Calculated properties

Within v2-sregTM, V_{Zr}⁰ in rhombohedral N8Y5Zr3 (No. 166) (supercell of 32 atoms) is found to have a density of states within about 0.4 eV of the Fermi energy of 0.124 states/eV per atom.